Relaxed structures from a DFT study of an In vacancy near the interface of HfO2 on In-terminated InAs(001)

They can include metastable forms and reference structures, such as a clean host or a free molecule. Learned potentials proposed many of the starting structures, and made any amorphous part.

A periodic cell (As40H2Hf42In47O95, charge +1), relaxed in r2SCAN:
226
Lattice="12.2171 0 0 0 12.2171 0 -0.5656 0.4822 28.2393" pbc="T T T"
O 0.857 0.657 0.053
In 11.966 2.725 0.207
In 5.881 3.248 0.184
In 9.259 11.881 0.448
In 8.675 6.88 0.451
In 2.819 0.05 0.714
In 2.678 6.514 0.765
As 1.153 4.576 1.657
As 7.271 4.93 1.725
As 10.325 1.604 1.846
As 10.781 7.83 1.773
As 4.532 8.001 1.792
As 7.356 10.762 1.822
As 4.562 1.607 1.891
As 1.189 10.585 2.054
In 2.87 3.197 3.114
In 8.789 3.321 3.212
In 9.025 9.204 3.238
In 3.2 9.628 3.285
In 11.988 0.161 3.365
In 5.803 6.36 3.427
In 5.998 0.13 3.462
In -0.009 6.038 3.54
As 1.311 1.758 4.761
As 10.346 4.694 4.824
As 4.027 4.881 4.819
As 10.316 10.937 4.823
As 7.33 1.868 4.9
As 7.416 7.858 4.872
As 4.49 10.914 5.098
As 2.162 6.336 5.678
In 2.769 0.263 6.343
In 11.933 3.206 6.309
In 8.871 6.259 6.339
In 8.832 0.28 6.412
In 5.72 3.399 6.416
In 5.902 9.225 6.594
In 11.662 9.698 6.663
As 1.306 4.919 7.604
As 4.231 7.593 7.763
As 10.498 1.68 7.899
As 4.301 1.752 7.897
As 7.344 4.832 7.934
As 10.418 7.786 7.886
As 1.406 10.838 7.911
As 7.443 10.875 7.98
In 8.972 3.293 9.333
In 2.866 3.433 9.327
In 5.847 0.205 9.414
In -0.136 6.39 9.393
In 3 9.211 9.403
In -0.174 12.368 9.422
In 5.841 6.441 9.452
In 8.973 9.327 9.531
As 1.303 1.823 10.811
As 7.44 1.764 10.804
As 10.456 4.866 10.873
As 4.308 4.909 10.992
As 1.349 7.883 11.021
As 4.396 10.842 10.95
As 10.653 10.755 10.987
As 7.414 7.825 11.062
In 8.925 12.302 12.189
In 2.809 0.223 12.317
In 5.967 3.353 12.307
In 11.914 3.251 12.352
In 8.958 6.311 12.584
In 2.767 6.361 12.646
In 5.953 9.41 12.618
In -0.005 9.393 12.764
As 4.498 1.698 13.657
As 10.227 1.732 13.71
As 1.239 4.605 14.017
As 7.745 10.826 13.956
As 7.353 4.725 14.107
As 10.604 7.677 14.166
As 4.289 7.981 14.167
As 1.522 11.124 14.203
In 6.004 12.376 15.112
In 3.093 3.18 15.234
In 11.81 0.455 15.297
In 8.523 2.747 15.494
In 11.527 5.554 15.519
In 5.599 6.123 15.485
In 9.446 9.412 15.761
In 3.24 9.75 15.939
O 11.086 10.812 16.031
O 10.073 4.151 16.131
O 3.925 4.924 16.058
O 5.152 10.833 16.22
O 6.687 1.725 16.431
O 2.739 1.723 16.61
O -0.136 2.012 16.779
H 8.167 9.324 16.913
O 9.429 1.703 17.173
O 1.582 9.277 17.294
O 5.626 6.349 17.644
O 10.886 8.369 17.556
O 11.793 5.375 17.689
O 8.438 6.546 17.654
Hf -0.25 10.134 17.73
Hf 10.714 3.23 17.824
O 4.141 9.059 17.806
Hf 1.463 1.704 18.023
Hf 3.875 5.306 18.07
Hf 5.689 10.373 18.175
Hf 5.846 1.829 18.268
O 4.704 3.376 18.306
O 0.794 11.95 18.284
O 2.286 3.928 18.549
Hf 10.243 6.727 18.499
O 7.539 11.403 18.517
O 4.916 12.298 18.491
O 10.124 10.895 18.604
O 2.298 6.552 18.692
Hf 9.088 0.5 18.788
Hf 7.084 6.813 18.997
O 6.916 8.89 19.006
Hf 2.591 8.683 19.075
O 0.115 3.093 19.201
O 9.751 4.6 19.151
O 7.562 2.036 19.259
Hf 0.773 5.165 19.439
O 10.036 2.126 19.637
O 2.607 1.302 19.678
O 0.473 9.616 19.666
Hf 8.645 9.968 19.725
O 2.907 10.601 19.744
O 9.029 7.78 19.868
O 4.366 5.133 20.05
O 11.764 6.87 19.966
O 7.237 5.08 20.084
Hf 3.481 3.232 20.23
O 4.339 7.924 20.19
O 5.345 10.465 20.24
Hf 8.472 3.506 20.317
O 5.058 1.907 20.424
Hf 1.228 11.501 20.399
Hf 4.244 12.137 20.455
O 11.735 12.526 20.57
O 9.005 11.854 20.734
O 2.146 4.915 20.992
Hf 11.541 2.375 21.101
O 1.844 7.861 21.118
O 10.227 9.539 21.234
Hf -0.053 8.418 21.263
O -0.288 4.543 21.387
Hf 3.466 6.518 21.422
O 6.882 7.312 21.481
Hf 5.618 8.914 21.498
O 7.679 9.774 21.705
O 1.231 2.524 21.825
O 2.651 12.169 21.825
O 5.809 12.352 21.903
O 9.725 3.234 21.987
O 6.977 3.29 22.033
Hf 8.88 7.964 22.018
O 8.881 5.859 22.052
Hf 10.571 11.512 22.077
O 0.408 10.453 22.164
O 3.729 2.916 22.279
Hf 6.905 5.309 22.326
O 5.001 5.608 22.519
Hf 5.511 1.971 22.592
O 10.863 7.442 22.643
O 11.193 1.166 22.712
Hf 10.566 5.097 22.803
O 4.236 8.06 22.787
Hf 1.423 4.466 22.884
Hf 2.316 1.449 23.217
O 5.588 10.11 23.239
Hf 7.154 11.41 23.163
O 2.74 5.876 23.33
O 9.035 12.26 23.407
O 0.089 5.637 23.835
Hf 9.829 1.947 23.969
O 8.625 8.061 23.992
O 10.838 10.609 24.029
O 4.077 1.052 24.101
O 6.694 1.061 24.091
O 11.1 3.508 24.121
O 1.88 3.153 24.322
O 6.854 5.361 24.353
Hf 4.548 6.131 24.441
Hf 0.723 10.573 24.361
O 1.027 12.624 24.361
Hf 4.276 9.249 24.563
O 9.832 5.729 24.681
O 0.403 8.565 24.681
O 2.744 10.562 24.733
Hf 10.613 7.814 24.798
O 8.384 3.03 24.884
O 7.786 10.521 24.966
O 5.779 7.822 25.089
O 3.216 7.635 25.274
O 4.145 4.525 25.436
O 10.627 0.949 25.525
Hf 11.591 4.792 25.709
Hf 7.501 8.574 25.736
Hf 9.632 11.201 25.652
Hf 7.002 1.827 25.945
Hf 8.255 4.879 25.878
O 5.072 10.452 26.05
Hf 3.914 12.254 25.989
Hf 1.367 7.345 26.08
O 9.772 9.127 26.068
O 1.378 5.313 26.179
O 11.541 6.801 26.248
Hf 0.328 0.968 26.291
Hf 2.538 3.643 26.29
O 0.152 11.075 26.304
O 2.415 1.416 26.516
O 8.212 0.489 26.645
O 0.255 3.089 26.576
O 8.121 6.755 26.646
O 5.273 1.272 26.696
O 6.911 3.647 26.972
O 10.031 4.32 26.962
H 2.877 6.695 27.438
O 0.998 8.435 27.72
O 6.988 8.921 27.687
O 10.051 11.162 27.692
O 3.498 11.462 27.852
O 3.352 4.04 28.001
In -0.523 9.886 28.118
In 5.223 10.127 28.188

A periodic cell (As40H2Hf42In47O95, charge +1), relaxed in r2SCAN:
226
Lattice="12.2171 0 0 0 12.2171 0 -0.5656 0.4822 28.2393" pbc="T T T"
O 0.891 0.674 0.076
In 5.897 3.245 0.21
In 12.013 2.769 0.259
In 8.59 6.88 0.432
In 9.286 11.891 0.447
In 2.877 0.133 0.736
In 2.748 6.533 0.786
As 1.193 4.639 1.74
As 10.653 7.96 1.65
As 7.319 4.904 1.752
As 7.341 10.804 1.803
As 10.358 1.606 1.863
As 4.527 8.034 1.894
As 4.539 1.708 2.001
As 1.299 10.659 2.068
In 2.865 3.31 3.349
In 8.844 3.307 3.278
In 11.919 6.237 3.271
In 9.002 9.291 3.275
In 11.992 0.133 3.392
In 5.963 0.113 3.478
In 5.844 6.332 3.452
In 2.931 9.257 3.594
As 1.319 1.727 4.827
As 10.431 4.724 4.834
As 7.43 1.754 4.906
As 1.371 7.56 4.947
As 7.46 7.849 4.88
As 10.446 10.828 4.888
As 4.2 4.937 4.992
As 4.444 10.846 5.029
In 12.044 9.245 6.347
In 2.823 0.207 6.383
In 8.957 0.181 6.428
In 5.815 3.324 6.367
In 12.077 3.308 6.406
In 8.941 6.275 6.376
In 5.903 9.237 6.566
As 1.448 5.019 7.638
As 4.188 7.565 7.639
As 10.544 1.697 7.877
As 4.326 1.763 7.9
As 7.384 4.791 7.908
As 10.487 7.782 7.903
As 1.361 10.79 7.862
As 7.475 10.852 7.977
In 8.993 3.26 9.34
In 2.782 3.397 9.324
In 2.932 9.208 9.341
In 5.843 0.178 9.391
In -0.143 6.273 9.391
In 5.803 6.386 9.365
In -0.181 12.316 9.379
In 9.002 9.283 9.503
As 1.293 1.734 10.82
As 7.44 1.729 10.792
As 10.44 4.809 10.916
As 4.404 10.785 10.909
As 4.29 4.872 10.952
As 1.335 7.835 10.987
As 7.391 7.788 10.999
As 10.654 10.727 10.981
In 8.912 12.264 12.19
In 5.96 3.332 12.282
In 2.821 12.375 12.309
In 11.931 3.198 12.359
In 2.777 6.347 12.62
In 8.916 6.281 12.562
In 5.954 9.372 12.59
In -0.003 9.36 12.746
As 4.495 1.67 13.637
As 10.219 1.695 13.711
As 7.742 10.779 13.949
As 1.244 4.587 14.003
As 7.335 4.694 14.1
As 10.587 7.645 14.137
As 4.29 7.962 14.159
As 1.52 11.087 14.203
In 6.011 12.354 15.101
In 3.094 3.162 15.225
In 11.81 0.439 15.306
In 8.519 2.725 15.496
In 11.522 5.53 15.506
In 5.594 6.105 15.483
In 9.487 9.348 15.804
In 3.242 9.733 15.94
O 11.094 10.796 16.036
O 10.067 4.134 16.124
O 3.923 4.905 16.055
O 5.152 10.826 16.22
O 6.684 1.704 16.427
O 2.734 1.713 16.609
O -0.14 2.003 16.78
H 8.144 9.339 16.884
O 9.426 1.696 17.18
O 1.577 9.27 17.303
O 10.869 8.369 17.54
O 5.62 6.341 17.642
O 8.433 6.55 17.65
O 11.786 5.371 17.682
Hf -0.243 10.142 17.743
Hf 10.709 3.227 17.827
O 4.137 9.059 17.81
Hf 1.461 1.706 18.024
Hf 3.871 5.296 18.067
Hf 5.686 10.373 18.177
Hf 5.844 1.822 18.268
O 4.701 3.368 18.302
O 0.788 11.949 18.285
O 2.28 3.921 18.547
Hf 10.237 6.721 18.498
O 7.533 11.406 18.526
O 4.909 12.295 18.493
O 10.118 10.891 18.609
O 2.296 6.546 18.691
Hf 9.085 0.498 18.798
Hf 7.077 6.813 18.995
O 6.915 8.891 19.001
O 9.747 4.602 19.147
Hf 2.587 8.681 19.082
O 0.11 3.094 19.203
O 7.558 2.039 19.262
Hf 0.769 5.165 19.439
O 10.031 2.129 19.641
O 2.598 1.296 19.681
O 0.464 9.618 19.675
Hf 8.639 9.967 19.732
O 2.899 10.599 19.753
O 9.028 7.782 19.865
O 4.361 5.126 20.047
O 11.76 6.873 19.961
O 7.236 5.083 20.081
Hf 3.475 3.228 20.233
O 4.339 7.92 20.187
O 5.339 10.463 20.242
Hf 8.468 3.509 20.322
O 5.052 1.906 20.424
Hf 1.225 11.505 20.412
Hf 4.239 12.135 20.459
O 11.729 12.526 20.573
O 9.002 11.856 20.744
O 2.139 4.913 20.99
Hf 11.536 2.379 21.107
O 1.84 7.861 21.114
O 10.223 9.54 21.241
Hf -0.058 8.418 21.269
O -0.294 4.547 21.391
Hf 3.462 6.516 21.418
O 6.879 7.313 21.478
Hf 5.612 8.913 21.502
O 7.673 9.775 21.704
O 1.225 2.526 21.831
O 2.647 12.175 21.833
O 5.802 12.356 21.905
O 9.724 3.237 21.993
O 6.973 3.294 22.031
O 8.88 5.858 22.05
Hf 8.877 7.962 22.019
Hf 10.568 11.514 22.087
O 0.403 10.457 22.172
O 3.725 2.922 22.28
Hf 6.903 5.312 22.333
O 4.998 5.617 22.517
Hf 5.508 1.975 22.595
O 11.188 1.168 22.715
O 10.861 7.447 22.652
Hf 10.562 5.098 22.814
O 4.224 8.066 22.782
Hf 1.417 4.47 22.887
Hf 2.314 1.457 23.228
O 5.582 10.115 23.239
Hf 7.149 11.414 23.161
O 2.733 5.883 23.323
O 9.034 12.259 23.422
O 0.087 5.639 23.841
Hf 9.837 1.947 23.988
O 8.607 8.062 23.984
O 10.839 10.618 24.048
O 4.078 1.064 24.107
O 6.692 1.068 24.092
O 11.098 3.513 24.137
O 1.876 3.163 24.331
O 1.02 0.425 24.371
O 6.86 5.356 24.352
Hf 4.532 6.148 24.436
Hf 0.724 10.588 24.374
Hf 4.263 9.26 24.563
O 9.83 5.74 24.689
O 0.392 8.584 24.704
O 2.742 10.582 24.721
Hf 10.6 7.829 24.809
O 8.388 3.031 24.893
O 7.758 10.535 24.967
O 5.765 7.825 25.072
O 3.196 7.65 25.269
O 4.139 4.543 25.435
O 10.636 0.95 25.537
Hf 11.588 4.806 25.724
Hf 7.482 8.585 25.729
Hf 9.612 11.202 25.656
Hf 7.004 1.831 25.948
Hf 8.256 4.883 25.886
Hf 3.918 12.265 25.999
Hf 1.356 7.366 26.11
O 9.718 9.133 26.054
O 5.043 10.45 26.064
O 1.374 5.331 26.199
Hf 0.339 0.989 26.31
Hf 2.542 3.664 26.297
O 11.534 6.817 26.257
O 0.206 11.098 26.328
O 2.424 1.441 26.52
O 8.213 0.491 26.646
O 0.257 3.108 26.607
O 8.09 6.76 26.634
O 5.275 1.283 26.704
O 6.913 3.649 26.979
O 10.034 4.343 26.979
H 2.894 6.712 27.437
O 6.927 8.916 27.675
O 10.078 11.176 27.682
O 1.012 8.452 27.752
O 3.505 11.503 27.874
O 3.373 4.036 28.005
In -0.419 10 28.17
In 5.172 10.112 28.221

A periodic cell (As40H2Hf42In47O95, charge +2, net moment 1 μB), relaxed in r2SCAN:
226
Lattice="12.2171 0 0 0 12.2171 0 -0.5656 0.4822 28.2393" pbc="T T T"
In 5.933 3.279 0.247
In 11.808 3.177 0.328
In 8.546 6.892 0.376
In 3.087 0.279 0.533
In 9.308 11.915 0.454
In 2.691 6.718 0.799
As 10.551 8.056 1.502
As 1.181 4.802 1.789
As 7.388 4.898 1.755
As 4.691 8.005 1.79
As 7.331 10.869 1.778
As 10.461 1.607 1.856
As 4.538 1.76 2.056
As 1.048 10.256 2.507
In 11.779 6.42 3.147
In 8.976 9.305 3.223
In 8.969 3.353 3.29
In 2.87 3.414 3.386
In 3.425 9.539 3.424
In 6.079 0.216 3.492
In 11.974 0.153 3.521
In 5.863 6.26 3.455
As 1.106 8.392 4.219
As 1.339 1.79 4.844
As 10.52 4.841 4.84
As 7.469 7.847 4.842
As 7.464 1.896 4.922
As 10.255 10.947 4.897
As 4.149 5.045 5.044
As 4.604 11.028 5.14
In 5.769 3.408 6.335
In 11.958 9.452 6.267
In 2.832 0.304 6.441
In -0.062 3.41 6.446
In 8.962 6.32 6.386
In 8.904 0.307 6.49
In 6.048 9.306 6.527
As 1.543 5.122 7.661
As 10.568 7.825 7.842
As 1.337 10.861 7.848
As 4.352 1.831 7.939
As 10.576 1.788 7.871
As 7.402 4.814 7.887
As 4.377 7.777 7.87
As 7.513 10.897 8.045
In 9.001 3.3 9.348
In 2.714 3.444 9.337
In 5.838 0.216 9.428
In -0.113 6.291 9.41
In 2.826 9.297 9.411
In 12.025 12.376 9.39
In 5.878 6.308 9.464
In 9.083 9.285 9.51
As 1.302 1.754 10.848
As 7.46 1.757 10.8
As 10.448 4.859 10.909
As 4.409 10.803 10.929
As 4.285 4.857 10.983
As 7.439 7.81 11.003
As 1.313 7.852 11.03
As 10.681 10.756 10.995
In 8.92 12.286 12.206
In 5.97 3.341 12.309
In 2.806 12.39 12.337
In 11.93 3.233 12.366
In 8.934 6.293 12.599
In 2.806 6.369 12.642
In 5.972 9.375 12.601
In -0.009 9.384 12.793
As 4.506 1.669 13.641
As 10.232 1.721 13.712
As 1.259 4.609 14.001
As 7.748 10.789 13.95
As 7.343 4.709 14.111
As 10.595 7.656 14.156
As 4.312 7.973 14.168
As 1.524 11.094 14.225
In 6.008 12.358 15.114
In 3.101 3.163 15.224
In 11.801 0.444 15.312
In 8.519 2.737 15.498
In 11.533 5.53 15.511
In 5.598 6.107 15.503
In 9.47 9.356 15.812
In 3.239 9.737 15.943
O 11.093 10.788 16.013
O 10.071 4.142 16.123
O 3.927 4.9 16.059
O 5.146 10.829 16.221
O 6.68 1.707 16.433
O 2.736 1.712 16.602
O -0.139 2.005 16.78
H 8.133 9.314 16.895
O 9.427 1.701 17.164
O 1.576 9.25 17.291
O 10.864 8.356 17.53
O 8.423 6.532 17.637
O 11.788 5.357 17.681
O 5.611 6.331 17.652
Hf -0.244 10.125 17.721
Hf 10.709 3.225 17.826
O 4.132 9.053 17.803
Hf 1.463 1.703 18.016
Hf 3.868 5.277 18.076
Hf 5.679 10.369 18.175
Hf 5.835 1.814 18.27
O 4.686 3.352 18.308
O 0.793 11.937 18.26
Hf 10.228 6.704 18.48
O 7.527 11.394 18.486
O 4.9 12.289 18.505
O 2.272 3.903 18.555
O 10.113 10.88 18.567
O 2.294 6.528 18.698
Hf 9.077 0.486 18.768
Hf 7.077 6.803 18.995
O 6.904 8.88 18.997
O 9.742 4.592 19.148
Hf 2.583 8.669 19.074
O 0.104 3.086 19.206
O 7.55 2.023 19.261
Hf 0.762 5.157 19.441
O 10.024 2.117 19.634
O 2.58 1.268 19.682
O 0.466 9.611 19.652
Hf 8.637 9.952 19.699
O 9.019 7.757 19.846
O 2.902 10.581 19.763
O 11.75 6.859 19.947
O 4.35 5.101 20.057
O 7.229 5.059 20.073
O 4.335 7.906 20.177
O 5.345 10.46 20.243
Hf 3.447 3.215 20.251
Hf 8.47 3.485 20.32
O 5.03 1.902 20.442
Hf 1.222 11.507 20.377
Hf 4.233 12.124 20.47
O 11.719 12.526 20.54
O 8.992 11.832 20.686
O 2.127 4.907 20.996
Hf 11.539 2.358 21.099
O 1.829 7.851 21.103
Hf -0.071 8.404 21.241
O 10.225 9.523 21.192
O -0.296 4.535 21.401
Hf 3.448 6.51 21.407
O 6.88 7.298 21.446
Hf 5.617 8.904 21.486
O 7.681 9.758 21.69
O 1.243 2.529 21.812
O 2.625 12.168 21.841
O 5.782 12.348 21.922
O 9.733 3.203 21.998
O 6.974 3.278 22.024
O 8.876 5.833 22.043
Hf 8.879 7.95 21.995
Hf 10.544 11.508 22.039
O 0.397 10.454 22.136
O 3.71 2.919 22.313
Hf 6.892 5.302 22.287
O 4.994 5.623 22.507
Hf 5.504 1.971 22.599
O 10.856 7.426 22.634
O 11.249 1.138 22.723
Hf 10.557 5.079 22.814
O 4.204 8.06 22.764
Hf 1.413 4.458 22.897
Hf 2.291 1.45 23.22
O 5.59 10.088 23.226
Hf 7.155 11.407 23.171
O 2.73 5.865 23.324
O 9.015 12.31 23.299
O 0.081 5.621 23.854
O 10.776 10.569 23.945
Hf 9.836 1.92 23.954
O 8.599 8.025 23.959
O 4.053 1.05 24.107
O 6.681 1.06 24.103
O 11.107 3.49 24.147
O 6.843 5.333 24.325
Hf 0.678 10.545 24.287
O 1.812 3.137 24.371
Hf 4.534 6.14 24.422
Hf 4.24 9.232 24.527
O 1.082 12.616 24.46
O 9.83 5.712 24.691
O 0.387 8.554 24.671
O 2.696 10.524 24.725
Hf 10.592 7.801 24.799
O 8.415 3.008 24.915
O 7.818 10.551 24.939
O 5.751 7.816 25.043
O 3.186 7.615 25.272
O 4.156 4.521 25.422
O 10.642 0.938 25.515
Hf 11.598 4.76 25.718
Hf 7.484 8.61 25.669
Hf 9.726 11.163 25.705
Hf 8.2 4.892 25.838
Hf 3.93 12.227 25.933
Hf 7.023 1.798 25.961
O 9.698 9.091 26.036
O 5.062 10.467 25.983
Hf 1.339 7.366 26.111
O -0.093 11.023 26.128
O 1.356 5.285 26.219
O 11.547 6.784 26.244
Hf 0.336 0.959 26.312
Hf 2.586 3.677 26.303
O 2.451 1.475 26.591
O 8.032 6.758 26.592
O 8.249 0.465 26.651
O 5.289 1.208 26.691
O 0.163 3.004 26.819
O 6.902 3.63 26.967
O 10.011 4.445 27.009
H 2.805 6.706 27.475
O 6.929 8.952 27.612
O 1.028 8.577 27.696
O 10.105 11.169 27.749
O 3.51 11.433 27.829
O 3.411 4.03 28.013
In 5.236 10.15 28.152
In -0.209 10.295 28.178
O 0.569 12.513 28.209

A periodic cell (As40H2Hf42In47O95, charge +2, net moment 1 μB), relaxed in r2SCAN:
226
Lattice="12.2171 0 0 0 12.2171 0 -0.5656 0.4822 28.2393" pbc="T T T"
O 0.887 0.654 0.062
In 11.968 2.712 0.198
In 5.889 3.219 0.171
In 8.62 6.879 0.433
In 9.299 11.871 0.441
In 2.772 6.52 0.737
In 2.84 0.056 0.781
As 1.183 4.585 1.588
As 7.297 4.896 1.74
As 10.707 7.93 1.681
As 4.547 8.075 1.787
As 7.361 10.79 1.807
As 10.353 1.589 1.866
As 4.531 1.688 1.971
As 1.294 10.576 2.111
In 2.806 3.262 3.224
In 8.86 3.338 3.244
In 11.994 6.115 3.208
In 8.997 9.236 3.256
In 12.028 0.132 3.358
In 5.828 6.401 3.36
In 5.931 0.079 3.451
In 2.977 9.194 3.573
As 3.776 5.294 4.724
As 1.3 1.75 4.818
As 10.47 4.702 4.832
As 1.968 6.962 4.76
As 10.393 10.876 4.838
As 7.416 1.759 4.851
As 7.418 7.859 4.877
As 4.45 10.812 5.032
In 2.818 0.202 6.31
In 8.945 6.273 6.29
In 8.924 0.211 6.42
In -0.122 3.312 6.459
In 6.039 3.08 6.641
In 5.894 9.227 6.617
In 11.716 9.601 6.681
As 1.467 5.02 7.687
As 4.173 7.559 7.675
As 4.239 1.734 7.946
As 10.527 1.708 7.883
As 7.403 4.874 7.933
As 10.448 7.72 7.937
As 1.409 10.842 7.92
As 7.465 10.863 7.985
In 5.833 0.162 9.421
In 9.003 3.274 9.363
In 2.742 3.425 9.385
In -0.106 6.25 9.434
In 5.763 6.402 9.423
In 2.956 9.163 9.38
In 12.02 12.356 9.423
In 8.971 9.278 9.531
As 7.418 1.754 10.791
As 1.283 1.751 10.868
As 10.425 4.837 10.937
As 4.372 10.794 10.931
As 4.276 4.874 10.997
As 7.366 7.791 11.024
As 1.316 7.856 11.025
As 10.632 10.734 10.984
In 8.887 12.272 12.192
In 5.966 3.342 12.315
In 11.908 3.213 12.396
In 2.805 12.375 12.351
In 8.9 6.29 12.597
In 5.943 9.391 12.615
In 2.763 6.361 12.655
In -0.022 9.38 12.772
As 4.485 1.684 13.647
As 10.197 1.698 13.715
As 1.234 4.6 14.021
As 7.726 10.794 13.957
As 7.331 4.707 14.122
As 10.575 7.656 14.147
As 4.282 7.977 14.171
As 1.497 11.096 14.228
In 5.997 12.367 15.117
In 3.095 3.175 15.245
In 11.782 0.449 15.328
In 8.512 2.721 15.514
In 11.508 5.537 15.52
In 5.59 6.122 15.498
In 9.501 9.319 15.869
In 3.235 9.741 15.957
O 11.088 10.796 16.043
O 10.056 4.136 16.129
O 3.917 4.922 16.058
O 5.141 10.832 16.221
O 6.685 1.716 16.429
O 2.736 1.715 16.611
O -0.138 2.016 16.778
H 8.095 9.356 16.861
O 9.436 1.688 17.18
O 1.575 9.27 17.307
O 10.856 8.373 17.535
O 5.618 6.35 17.646
O 11.782 5.373 17.683
O 8.431 6.558 17.65
Hf 10.708 3.23 17.834
O 4.139 9.059 17.813
Hf -0.236 10.154 17.752
Hf 1.462 1.712 18.027
Hf 3.869 5.304 18.075
Hf 5.689 10.375 18.18
Hf 5.844 1.83 18.277
O 4.699 3.374 18.299
O 0.785 11.953 18.279
O 2.28 3.925 18.548
Hf 10.233 6.718 18.507
O 7.536 11.407 18.529
O 4.914 12.299 18.491
O 10.117 10.888 18.611
O 2.294 6.55 18.693
Hf 9.086 0.499 18.805
Hf 7.076 6.817 19.001
O 6.917 8.894 19.007
O 9.747 4.609 19.15
Hf 2.589 8.682 19.09
O 0.111 3.097 19.201
O 7.562 2.041 19.261
Hf 0.771 5.17 19.442
O 10.033 2.135 19.641
O 2.598 1.298 19.68
O 0.467 9.621 19.676
Hf 8.638 9.969 19.739
O 2.9 10.605 19.748
O 9.028 7.782 19.867
O 11.762 6.88 19.958
O 4.362 5.129 20.051
O 7.234 5.082 20.08
Hf 3.475 3.231 20.236
O 4.339 7.922 20.189
O 5.34 10.465 20.241
Hf 8.469 3.511 20.326
O 5.054 1.91 20.42
Hf 1.23 11.51 20.417
Hf 4.243 12.139 20.457
O 11.73 12.528 20.568
O 9.002 11.858 20.75
O 2.141 4.92 20.992
Hf 11.54 2.38 21.106
O 1.843 7.865 21.117
O 10.226 9.54 21.243
Hf -0.056 8.42 21.27
O -0.291 4.551 21.386
Hf 3.465 6.52 21.424
O 6.879 7.312 21.474
Hf 5.616 8.915 21.501
O 7.676 9.772 21.706
O 1.232 2.53 21.826
O 2.654 12.177 21.833
O 5.812 12.36 21.899
O 9.729 3.237 21.991
O 6.978 3.294 22.032
O 8.879 5.856 22.047
Hf 8.878 7.959 22.018
Hf 10.573 11.515 22.087
O 0.41 10.46 22.168
O 3.732 2.923 22.277
Hf 6.902 5.313 22.329
O 4.998 5.616 22.523
Hf 5.513 1.974 22.596
O 10.86 7.441 22.644
O 11.194 1.167 22.712
Hf 10.564 5.099 22.807
O 4.233 8.069 22.785
Hf 1.418 4.476 22.886
Hf 2.32 1.462 23.224
O 5.588 10.12 23.234
Hf 7.157 11.416 23.157
O 2.734 5.887 23.329
O 9.042 12.259 23.427
O 0.087 5.647 23.839
Hf 9.85 1.946 23.988
O 8.614 8.054 23.985
O 10.848 10.615 24.043
O 4.086 1.071 24.102
O 6.694 1.062 24.096
O 11.11 3.514 24.125
O 1.886 3.169 24.323
O 1.021 0.419 24.353
O 6.861 5.36 24.352
Hf 4.539 6.152 24.441
Hf 0.739 10.584 24.362
Hf 4.276 9.269 24.561
O 9.832 5.734 24.686
O 0.398 8.577 24.683
O 2.753 10.587 24.723
Hf 10.609 7.823 24.8
O 8.392 3.026 24.889
O 7.772 10.528 24.961
O 5.772 7.832 25.084
O 3.205 7.658 25.262
O 4.146 4.55 25.449
O 10.643 0.946 25.54
Hf 9.624 11.196 25.647
Hf 11.592 4.803 25.715
Hf 7.5 8.581 25.726
Hf 7.017 1.826 25.946
Hf 8.255 4.882 25.874
O 9.734 9.129 26.05
Hf 3.925 12.288 25.997
Hf 1.362 7.359 26.08
O 5.065 10.475 26.052
O 1.376 5.325 26.189
Hf 0.355 0.981 26.297
Hf 2.542 3.659 26.289
O 11.537 6.814 26.251
O 0.219 11.087 26.318
O 2.427 1.446 26.488
O 0.259 3.095 26.578
O 8.102 6.753 26.643
O 8.217 0.48 26.652
O 5.278 1.314 26.713
O 6.923 3.647 26.976
O 10.035 4.321 26.967
H 2.919 6.696 27.395
O 1.025 8.44 27.73
O 6.973 8.931 27.678
O 10.092 11.159 27.683
O 3.514 11.518 27.868
O 3.359 4.028 28.013
In -0.399 9.991 28.147
In 5.213 10.143 28.18
